DFT results

CrBr2 [C2/m], sheet, 2 layers | r2SCAN+rVV10 (remark: not the ground state) | largest single-site spin moment (m_max): 3.553 μ_B
Mg5Zn2O7 [C2/m, No. 12], V_Mg^× (site 3 of 3), 42-atom cell | PBE | largest single-site spin moment (m_max): 0.177 μ_B